Co2B (dicobalt boride) [I4/mcm]
functional: DFT-r2SCAN
density: 8.28 g/cm³
energy above competing phases: 9 meV/atom
cohesive energy: 5.40 eV/atom
states at Fermi level: 0.41 per eV per atom
experimental value: density = 8100 kg/m³

matlockite-type lead fluoroiodide
functional: r2SCAN+rVV10
density: 7.43 g/cm³
energy above competing phases: -18 meV/atom
cohesive energy: 3.50 eV/atom

Pt2B2Xe [I4/mmm], no spin
functional: r2SCAN+rVV10
density: 7.35 g/cm³
cohesive energy: 4.62 eV/atom
states at Fermi level: 0.49 per eV per atom

Cs2GaP2Pt5 [I4/mmm], without spin polarization
functional: r2SCAN+rVV10
density: 9.10 g/cm³
cohesive energy: 4.83 eV/atom
states at Fermi level: 0.266 per eV per atom

CaMgSi2O6 [P1]
functional: DFT-r2SCAN
density: 3.01 g/cm³
energy above competing phases: 32 meV/atom
cohesive energy: 6.18 eV/atom
experimental value: CaMgSi2O6 (diopside, C2/c): density = 3.275 g/cm³ (single crystal, at 1 atm)

KLaSiS4 [P21]
functional: r2SCAN+rVV10
density: 3.12 g/cm³
energy above competing phases: -41 meV/atom
cohesive energy: 4.89 eV/atom
experimental value: KLaSiS4 (monoclinic): density = 3.127 g/cm³ (single crystal, from X-ray cell)

N2NaV [I-42d]
functional: DFT-r2SCAN
density: 3.15 g/cm³
energy above competing phases: -52 meV/atom
cohesive energy: 4.74 eV/atom

cristobalite-like GeSe2 [I-42d]
functional: r2SCAN+rVV10
density: 4.73 g/cm³
energy above competing phases: -38 meV/atom
cohesive energy: 3.46 eV/atom
experimental value: GeSe2 (amorphous): density = 4.16 g/cm³ (293 K); GeSe2 (phase not stated): cohesive energy = 3.14 eV per atom (heats of formation)